* double perovskite TaAlCa2O6: evGW0 from r2SCAN least direct gap by evGW0 7.08 eV
* La4Al6O15 (lanthanum aluminum oxide) in C2/c: evGW0 from r2SCAN least direct gap by evGW0 8.15 eV
* Sc3AlO6 (scandium aluminum oxide) in R3: evGW0 from r2SCAN least direct gap by evGW0 7.79 eV